DFT results

r²SCAN+rVV10+SOC run on SrCd4Se2S3 (Immm) finished: E_f = -1.0 eV per atom
r²SCAN+D3(BJ) run on HgAl4As4S (R3m) finished: E_f = -0.6 eV per atom
rVV10 run on TaS2 (R-3m), biaxially strained by -0.8% in the (0001) plane finished: DOS within ~0.2 eV of E_F = 0.519 states/eV per atom, avg. Fermi velocity v_F = 5.078 10⁵ m/s, E_strain = 1.445 meV atom⁻¹, mean in-plane stress σ_∥ (positive = tensile) = -1.498 GPa
LDA run on Cd3ZnS4 (Amm2) finished: volume per atom = 22 Å³ per atom
r²SCAN run on Al2SbBi (I-42d), with the lattice vectors of Ga2SbBi finished: mean nearest-neighbour (NN) spacing = 2.687 Å, ⟨d_NN⟩ (Al site, 4-fold coordination) = 2.702 Å
GGA-PBEsol run on ScIn2AlN4 (I-4) finished: reciprocal of the direction-averaged inverse hole effective mass = 3.613 m₀, Voigt–Reuss–Hill shear modulus = 58.42 GPa, polycrystalline Young's modulus (Hill) = 155.5 GPa, elastic modulus C11 = 195.3 GPa, elastic modulus C12 = 131.0 GPa
PET-MAD-S 1.6 (machine-learned potential) run on Mg5ZnS2Se2Te2 (P1) finished: E_f = -1.3 eV per atom
r²SCAN run on Ta6AlGa (Pm-3) finished: density = 14.22 g/cm³, mean nearest-neighbour (NN) spacing = 2.655 Å, lattice constant a = 5.169 Å, ⟨d_NN⟩ (Ga site, 12-fold coordination) = 2.891 Å
HSEsol run on LaSc2InN4 (Pmmm) finished: calculated E_g (direct) = 1.251 eV
PET-MAD-S 1.6 (machine-learned potential) run on Pb2Mg2S3Se (Pmm2) finished: lowest zone-center optical phonon frequency (negative if imaginary) = -55.72 cm-1
GGA-PBEsol run on Na2MnSnS4 (I-4), biaxially strained by +2% in the (001) plane (remark: doubtful: it relaxed to a cell whose proportions differ from the given one's by over 8%) finished: Γ-point frequency of the computational cell's topmost phonon branch = 340.3 cm-1, largest on-site spin moment = 4.048 μ_B, E_strain = 1.133 meV atom⁻¹, mean in-plane stress σ_∥ (positive = tensile) = 0.397 GPa
GGA-PBEsol run on WMn2 (Fd-3m) finished: lowest zone-center optical phonon frequency (negative if imaginary) = 116.8 cm-1
HSE06+BSE run on CaO2 (C2/c) finished: binding energy E_bind of the lowest momentum-direct exciton = 3.076 eV, lowest dipole-allowed exciton energy = 4.867 eV, refractive index at 589 nm including excitonic effects = 1.849 [experimental value: CaO2 (tetragonal, I4/mmm): refractive index = 1.895 (at 589 nm)]
GW (G₀W₀@HSE06) run on Zn2HgSTe2 (Imm2) finished: calculated bandgap = 1.4 eV
LDA run on CsClF6 (R-3m), +2% [11-20] uniaxial strain, lateral dimensions fixed finished: E_strain = 0.568 meV atom⁻¹, uniaxial stress σ (positive in tension) = 0.528 GPa
LAK run on BaNiO3 (Pm-3m) (remark: doubtful) finished: spin polarization near the Fermi level = -45.67 %